1. 4H-carborundum (No. 186), O_{C}-Si_{C}, 4H polytype, charge +1, spin 1/2, on the hexagonal site of C and the quasi-cubic site of C, about Cs symmetry, nucleus: C with 4 Si at 1.88 to 1.89 Å, 4.64 Å from the atom with the most spin: r²SCAN on HSE06 geometries (remark: this charge is never the stable one) Voronoi spin population of the atom 0.016 electrons
2. monoclinic hafnium(IV) oxide, Lu_{Hf}-Ti_{Hf}, charge 0, spin 1/2, about C1 symmetry, nucleus: Lu with 7 O at 2.14 to 2.33 Å, part of the defect, 3.91 Å from the atom with the most spin: DD-PBE0 on HSE06 geometries Voronoi spin population of the atom 0.000 electrons
3. baddeleyite (zirconium(IV) oxide), La_{Zr}-Nb_{Zr}, charge -1, spin 1/2, about C1 symmetry, nucleus: Nb with 7 O at 1.98 to 2.29 Å, part of the defect and with the most spin: DD-PBE0 on HSE06 geometries Voronoi spin population of the atom 0.741 electrons
4. HfZrO4 (Pc), La on Zr's site, polar orthorhombic phase, Hf and Zr in alternate (001) planes, charge +1, spin 1, about C1 symmetry, nucleus: Hf with 7 O at 2.02 to 2.27 Å, 8.31 Å from the atom with the most spin: HSE06 (remark: a lower, rearranged state exists; the defect's images may have set the spin's place) Voronoi spin population of the atom 0.008 electrons, p contribution to the site's PAW-sphere spin magnetisation 0.003 electrons, d contribution to the site's PAW-sphere spin magnetisation 0.003 electrons